First-principles data

According to the study of a defect in HSE06 (with r2SCAN's lattice and size correction), Ga on Mg's site in MgTa2N4 [R-3] has a Ga donor level below the conduction band minimum (HSE06) of 0.56 eV, a defect acceptor ionization energy EA − EV calculated with HSE06 of 3.79 eV and a deepest defect level from the nearest band edge (HSE06) of 0.56 eV.
At the the study of a defect in HSE06 (with r2SCAN's lattice and size correction) level, a Ga_Mg center in rhombohedral MgGeWN4 [R3] shows a Ga donor level below the conduction band minimum (HSE06) of 0.55 eV and a deepest defect level from the nearest band edge (HSE06) of 0.55 eV.